Simulation summary

compound; symmetry; system; theory; remark; result; experiment
orthorhombic KGeON; Pca21; (010) face, outermost layer K, subsurface O; r2SCAN meta-GGA; -; direction-averaged surface stress (tensile positive) 0.9 N/m; -
tetragonal SmOs4B4; P42/n; (100) face, outermost layer half a layer of Sm, subsurface Os; r2SCAN meta-GGA; -; direction-averaged surface stress (tensile positive) -0.1 N/m; -
xenotime yttrium(III) phosphate; I41/amd; Li interstitial (Li_i), in the growth that favours it most; r2SCAN with HSE06 band edges; further charges may be stable; defect formation energy at the valence band maximum (q = +1) -3.25 eV; -
4H-carborundum; P63mc; Ge-for-C substitution (Ge_C), site 2b at 1/3 2/3 0.44; r2SCAN with HSE06 band edges; further charges may be stable; photoluminescence linewidth at 300 K for recombination of a conduction-band electron with the defect in charge state +1 0.38 eV; -
alpha-aluminum(III) oxide; -; Zn-for-Al substitution neighboring a Zr-for-Al substitution (Zn_Al–Zr_Al); HSE06 hybrid DFT; -; "μ_spin(q = +2) 2 Bohr magnetons; μ_spin(q = +1) 1 Bohr magnetons; μ_spin(q = 0) 0 Bohr magnetons; μ_spin(q = -1) 1 Bohr magnetons"; -
rhombohedral Zr3TaS8; R-3m; -; r2SCAN+rVV10; -; "exfoliation energy per unit area 18.5 meV/Å^2; energy cost per atom of exfoliating a layer 69 meV atom⁻¹; exfoliation energy for a more favorable stacking order 20.0 meV/Å^2; monolayer density of states at the Fermi level 0.45 per eV per atom; work function W of the 2D sheet 5.35 eV"; -
orthorhombic Sr2BiInSe5; Cmc21; (010) face, outermost layer Se, subsurface Se; r2SCAN+rVV10; -; outward shift δz of outer Se atoms with respect to mid-slab -0.10 Å; -
wurtz-stannite Cu2HgSiS4; -; Ni-for-Cu substitution (Ni_Cu), in the growth that favours it most; r2SCAN with HSE06 band edges; -; defect formation energy E^f for a mid-gap Fermi level 0.61 eV; -
tetragonal Ti2TaO6; P42nm; (110) face, outermost layer 3 O, subsurface Ti4Ta2O6, from the bulk band edges; r2SCAN+U; -; E_vac − E_CBM 4.40 eV; -
Ti3AlC; Pm-3m; (100) surface, ending in TiAl over Ti2C; r2SCAN meta-GGA; -; electron work function 3.71 eV; -
LaAgOS; P4/nmm; interstitial H; r2SCAN with HSE06 band edges; The perfect crystal gains by a distortion that a defect or a carrier set off in another calculation, so it is probably unstable at 0 K, and these numbers are for the undistorted form; "(+1/−1) level relative to the valence band maximum 1.76 eV; (+1/−1) level's depth below the conduction band minimum 0.61 eV"; -
Ba9Nb10O30; P-1; (100) surface, ending in half a plane of O over Ba2Nb2O2, 4 O, Ba2Nb2O2, 4 O and BaNb2O2; r2SCAN meta-GGA; -; electron work function 2.59 eV; -
Zr2Ti2N3; C2/m; (001) surface, ending in Ti over N; r2SCAN meta-GGA; -; electron work function 3.54 eV; -
orthorhombic CsTbZnSe3; Cmcm; Cs antisite on the Tb site (Cs_Tb), in the growth that favours it most; r2SCAN+rVV10 with HSE06 band edges; further charges may be stable; defect formation energy E^f for a mid-gap Fermi level 1.84 eV; -
cubic AlSb (aluminium antimonide); F-43m; (100) face, outermost layer half a layer of Al, subsurface Sb, from the bulk band edges; HSE06 hybrid DFT; -; E_vac − E_CBM 3.48 eV; AlSb (zincblende, F-43m): electron affinity 3.64 eV (300 K)
monoclinic CeErS3; P21/m; (100) face, outermost layer S, subsurface Er (out of ErS), S (out of ErS) and CeS; r2SCAN meta-GGA; 4f moments left out; on-site magnetic moment μ of the outermost Ce atoms 1.00 Bohr magnetons; -